DFT results

Calculations on an O atom (of a hydroxyl; neighbours Ga at 1.89 Å (which has 4 O), Zn at 2.00 Å (4 O), In at 2.48 Å (6 O); H at 1.017 Å; 1.02 Å from the defect) at interstitial H (charge +1; as a hydroxyl; nearest metals Zn at 2.4 Å, In at 2.6 Å, Ga at 2.6 Å, In at 2.8 Å and In at 2.9 Å) in amorphous InGaZnO4 cooled from the melt at 270 K/ps with LAK ΔSCF on r²SCAN geometries (remark: a learned potential made the glass; without the cell's charged background, about 0.2 eV higher per unit of positive charge) yield a core-level O 1s binding-energy shift (relative to its element's mean in the defect-free film) of 1.46 eV. Calculations on Al-terminated Al3Ta(110) with one Ta atom 1.3 Å below the surface replaced by Hf with r²SCAN+rVV10 on rescaled rev-vdW-DF2 geometries (remark: the same calculation in rev-vdW-DF2 missed its lab check on pure metals) yield a substitution energy (Hf taken from solid Hf, Ta returned to solid Ta) of -0.25 eV and a segregation energy (from the like site 4.0 Å deep, negative if this site is favored) of -0.17 eV. With ωB97M-V//ωB97X-D3(BJ), we obtain for the gas-phase dissociation Zn(OH)(Me-amd)⁻ → Zn(Me-amd)⁻ (rearranged) + OH (Me-amd: N,N'-dimethylacetamidinato) (remark: not checked against measurements; the ion is at best metastable; a dipole-bound anion wouldn't show in this basis) a dissociation energy at 0 K of 2.61 eV. Calculations on Cl in an interstitial position in hexagonal TaN (P-62m) (Cl takes a site of N and pushes that atom out, under 1 bar of Cl2, if no compound forms) with RPBE on rescaled r²SCAN geometries (remark: not checked against measurements; the small cell strains the interstitial, raising its energy) yield a log10 of the solubility in Cl atoms per host atom (100 °C) of -97.6, a log10 of the solubility in Cl atoms per host atom (400 °C) of -56.2 and a log10 of the solubility in Cl atoms per host atom (800 °C) of -37.0. With transition-state theory on r²SCAN+rVV10 (no better than guessing on published processes), we obtain for the initial uptake of methoxo(methyl)bis(methylcyclopentadienyl)hafnium after the inhibitor pyridine (100 Pa; a full layer wherever it stays) on clean Cu(111) vs. amorphous SiO2 with 4.1 OH/nm² (precursor at 10 Pa) (remark: this method missed its lab check on sticking probabilities; first steps on ideal surfaces, not a film's selectivity; one patch of a glass that a learned potential made; the limits are for a further step that takes 1 s or no time; the reference surface relaxed to a lower form; the slab has a lower form; this approach missed its lab check on selectivity; uptake on Cu(111) may be too low) a lower limit of log10 of the uptake rate on Cu(111) over that on SiO2 (350 °C) of -4.3 and a upper limit of log10 of the uptake rate on Cu(111) over that on SiO2 (350 °C) of 0.0. Calculations on the reaction Ni(CH2CHCH2)* → Ni* + CH2CHCH2* on Ni-terminated δ-Ni2Si(100) (axes b < a < c) with harmonic transition-state theory on r²SCAN+rVV10//rev-vdW-DF2 (remark: the same calculation in rev-vdW-DF2 missed its lab check on barriers; the saddle has no imaginary mode on a rigid slab) yield a log10 of the forward rate constant in s⁻¹ (200 °C) of 8.8, a log10 of the forward rate constant in s⁻¹ (300 °C) of 9.5, a log10 of the forward rate constant in s⁻¹ (400 °C) of 10.0 and a log10 of the backward rate constant in s⁻¹ (300 °C, per site at unit coverages) of 11.2. Calculations on an H atom in an interstitial position near the boundary between nitrided SiO2 and 4H-SiC polar faces (3.5 Å into the amorphous SiO2 from interface 1, the Si face, (0001), of 4H-SiC against nitrided SiO2, bonded to 1 C at charge +1, bonded to 1 Si at charge -1) with TASK (remark: one site in one model; a metastable level in HSE06; its depth differs with its charge; the same calculation in HSE06 missed its lab check) yield a transition level above valence band of 4H-SiC (0/-1) of 0.63 eV. Calculations on tricarbonyl(1,3-cyclohexadiene)ruthenium adsorbed on a full inhibitor layer of pyridine (bound by pyridine → pyridine*; 2.5 per nm²) on clean ruthenium (0001) surface (1.57 nm² cell, gas at 10 Pa) with transition-state theory on r²SCAN+rVV10 (remark: not checked against measurements; it binds more strongly between the inhibitors; with estimated vibrations) yield a log10 of the equilibrium fractional coverage by the intact molecule, ignoring reactions (250 °C) of -8.0. Calculations on bismuth-doped silicon (Fd-3m) with a substitutional dopant concentration of 7.7×10²⁰ cm⁻³ (1.56 at.%) (periodic array of neutral dopants, at the undoped r2SCAN lattice, no spin-orbit coupling) with TASK on r²SCAN geometries (remark: the same calculation in HSE06 missed its lab check; the mass is rough, as the band is strongly mixed) yield an optical effective mass of the electrons of 0.355 m_e and a unscreened plasma energy of 1.73 eV. Calculations on the band of the O-H stretch of hydrogen-bonded OH bonded to Si (one mode per cell) at the reacting site before the step O-H* + O-HfCl3* → (O)2HfCl2* + HCl (earlier: HfCl4 binds at O-H and loses Cl as HCl) on amorphous SiO2 surface with 4.1 OH groups per nm² (1.5 nm² cell) with r²SCAN+rVV10 (remark: one small patch, and a learned potential made the glass) yield a mean length of the stretching bonds of 0.975 Å, a Cartesian force constant between the bond's two atoms (along the bond) of 43.5 eV/Å² and a hydrogen-bond length from H to O of 1.84 Å. Calculations on the band of the antisymmetric N-H stretch of weakly hydrogen-bonded NH2 bonded to Si (4 modes per cell) at the reacting site before the step N-MoF5* + NH3 → N-MoF4(NH2)* + HF (earlier: MoF6 binds at N-H and loses F as HF; one surface proton had also moved) on β-Si3N4(0001) with 6.0 NH2 and 6.0 NH per nm² (1.5 nm² cell) with DFT (PBEsol) (remark: not checked against measurements) yield an infrared intensity (per cell, field normal to the surface) of 30 km/mol. Calculations on cubic Si (Fd-3m) (in biaxial tension in (111), equal strains in the plane, free along its normal) with DFT (r2SCAN) yield a lowest phonon frequency (over a small supercell's wavevectors without the translations, negative if imaginary, at 16% biaxial strain) of 4.07 THz. With RPBE ΔSCF on r²SCAN+rVV10 geometries, we obtain for an S atom (bonded to 4 F, and to Ir of the surface) of intact adsorbed SF4 on bare Ir(111) (coverage 0.98 per nm²) (remark: not checked against measurements; at best metastable, as a reacted form is lower) a core-level S 2p3/2 binding-energy shift (relative to S bonded to 4 F in gaseous SF4, after adding the adsorbate-free surface's work function) of -3.50 eV. With ωB97M-V//ωB97X-D3(BJ), we obtain for the gas-phase dissociative electron attachment e⁻ + Sn(OtBu)4 → Sn(OtBu)3⁻ + OtBu (remark: not checked against measurements) a thermochemical threshold energy at 0 K of 0.39 eV. With r²SCAN with HSE06 band edges, we obtain for an As-for-O substitution in m-HfO2 (on the 4e site with 3 Hf + 1 O neighbours at a mean 2.19 Å, in the growth that favours it most, with chemical potentials relative to the elements of -0.22 eV for As and -4.67 eV for O) (remark: not checked against measurements) a formation energy with Fermi level at valence band top (charge +3) of -3.75 eV, a formation energy with Fermi level at valence band top (charge +2) of -1.26 eV, a formation energy with Fermi level at valence band top (charge +1) of 1.41 eV, a formation energy with Fermi level at valence band top (charge 0) of 4.88 eV, a formation energy with Fermi level at valence band top (charge -1) of 8.32 eV and a formation energy with Fermi level in mid gap of 4.25 eV. Calculations on the O atom (of those within 4 Å) whose 1s level changes most at interstitial H (charge -1) in amorphous In-Ga-Zn oxide (In:Ga:Zn = 3:1:2) with r²SCAN ΔSCF (remark: not checked against measurements; a learned potential made the glass; some sites aren't minima in HSE06; some sites include a lasting rearrangement of the glass; most sites probably have a lower form) yield a scatter (1σ) of the core-level O 1s binding-energy shift (over 22 sites) of 0.32 eV. Calculations on a Ga atom (bonded to 4 O; 3.98 Å from the defect) at an O vacancy (charge 0; the missing O was bonded to 1 Ga and 2 Zn; nearest metals Ga at 1.5 Å, Zn at 1.6 Å, Zn at 2.0 Å, Ga at 3.1 Å and Zn at 3.6 Å) in a-GaZnO (Ga:Zn = 1:2) with DFT (r2SCAN) (remark: such values missed their lab check; a learned potential made the glass; the sign means little, as η is near 1) yield a quadrupole coupling C_Q of ⁷¹Ga of -19.9 MHz and a field-gradient asymmetry η of 0.91. Calculations on an O atom (bonded to 2 Ga and 2 Zn; 2.99 Å from the defect) at an O vacancy (charge 0; the missing O was bonded to 2 In and 2 Zn; nearest metals In at 1.7 Å, In at 2.2 Å, Zn at 2.2 Å, Zn at 2.6 Å and In at 3.4 Å) in amorphous multicomponent oxide with In, Ga and Zn cations in a mole ratio of 4:2:3 with DFT (r2SCAN) (remark: not checked against measurements; a learned potential made the glass; with the core hole its sign may differ) yield an initial-state O 1s binding-energy shift (relative to its element's mean in the defect-free film) of 0.37 eV and an initial-state O 1s binding-energy shift (relative to the same atom without the defect) of 0.18 eV. With ωB97M-V//ωB97X-D3(BJ), we obtain for gaseous SiCl2(PH3) (name: dichloro(phosphine)silicon) (remark: not checked against measurements) a vertical ionization energy of 8.63 eV, an adiabatic ionization energy of 7.93 eV, an adiabatic electron affinity (the anion is in loosely held pieces) of 0.98 eV and an anion vertical detachment energy (the anion is in loosely held pieces) of 1.44 eV. With transition-state theory on optB88-vdW//r²SCAN+rVV10, we obtain for the reaction Ru(PhEt)(Et-chd) → Ru(PhEt)* + Et-chd (Ru(PhEt)(Et-chd) = (1-ethyl-1,4-cyclohexadiene)(ethylbenzene)ruthenium) on native copper oxide modeled as Cu2O(100) with 5.6 bridging OH nm⁻² (1.43 nm² cell, gas at 10 Pa) (remark: r2SCAN+rVV10 missed its lab check on sticking probabilities; a higher saddle may lie on the way; a lower path may exist; crowded by its periodic images; with estimated vibrations) a Arrhenius activation energy of the reaction from the adsorbed state (250 °C) of 2.34 eV and a log10 of the rate constant of the reaction from the adsorbed state in s⁻¹ (250 °C) of -10.4. With RPBE on rescaled rev-vdW-DF2 geometries, we obtain for one Al atom filling a single Ti vacancy 5.1 Å beneath the Si/Ti-terminated (210) facet of TiSi (axes b < c < a) (remark: the same calculation in rev-vdW-DF2 missed its lab check on pure metals) a substitution energy (Al taken from solid Al, Ti returned to solid Ti) of 2.64 eV. Calculations on H interstitial at the 30° Shockley partial dislocation in cubic Ge (Fd-3m) (Burgers vector 1/6⟨112⟩, line along ⟨110⟩, glide plane (111), core structure: glide set, with its core atoms paired along the line, one defect per 16.1 Å of line) with DFT (r2SCAN) yield a distance from H to its nearest atom (in the bulk, charge +1) of 1.66 Å and a Löwdin charge of H (in the bulk, charge +1) of -0.07 e. With LC-ωPBE-D3(BJ)/SMD//B3LYP-D4, we obtain for the aqueous cleavage of the Si-H bond of Si(AsH2)(SiH3)(OH)-H (a cluster model of silicon with arsenic) by HF (3 further explicit waters, etchant at 1 mol/L, associative path) (remark: this method missed its lab check) a Gibbs energy barrier at 25 °C (largest rise from the reactants or any minimum reached first) of 68.2 kJ/mol and a log10 of the Eyring rate per bond in s⁻¹ (25 °C, 1 mol/L of etchant) of 0.8. With PBEsol on r²SCAN geometries, we obtain for solute Ru atoms in hexagonal MoC (P-6m2) (rich limits set by the pure elements or spontaneous vacancies, ignoring other compounds) (remark: the same calculation in r2SCAN missed its lab check) an equilibrium activation energy of diffusion by Mo vacancies, from its most stable site (Mo-rich) of 9.50 eV and an equilibrium activation energy of diffusion by Mo vacancies, from its most stable site (C-rich) of 9.05 eV.